Simulation summary

## AuIn$_{4}$ (space group Ccce, No. 68), sheared by +1.5% between the [001] and [010] axes
DFT-PBEsol results
density of states within about 0.2 eV of the Fermi level: 0.379 states/eV per atom
energy relative to the unstrained cell: 0.120 meV/atom
shear stress: 0.098 GPa

## GeCSi$_{6}$ (space group R3, No. 146), -3% (0001) biaxial strain
LAK results
density of states within about 0.2 eV of the Fermi level: 0.126 states/eV per atom

## Nb$_{3}$RuN$_{4}$ (space group P3m1, No. 156), +0.75% (0001) biaxial strain
DFT (r2SCAN) results
density of states within about 0.2 eV of the Fermi level: 0.407 states/eV per atom

## Ag2CuAl (space group P4/mmm), at 4 GPa
rSCAN results
density of states within about 0.2 eV of the Fermi level: 0.265 states/eV per atom
mean Fermi velocity: 11.68 10⁵ m/s

## Pt2GeSi (space group Pmc21), +1.6% uniaxial strain along [100], other dimensions held
rVV10 results
density of states within about 0.2 eV of the Fermi level: 0.242 states/eV per atom

## SrHfP$_{2}$ (space group R$\bar{3}$m, No. 166), P = 0.5 GPa
DFT-PBEsol results
density of states within about 0.2 eV of the Fermi level: 0.155 states/eV per atom
mean Fermi velocity: 5.993 10⁵ m/s

## ZrTiN$_{2}$ (space group P4/mmm, No. 123), -1% (110) biaxial strain
SCAN results
density of states within about 0.2 eV of the Fermi level: 0.385 states/eV per atom
mean Fermi velocity: 7.841 10⁵ m/s

## Ta$_{2}$WPtSi$_{4}$ (space group Pm, No. 6), +1.5% uniaxial strain parallel to [010]
DFT (r2SCAN) results
density of states within about 0.2 eV of the Fermi level: 0.544 states/eV per atom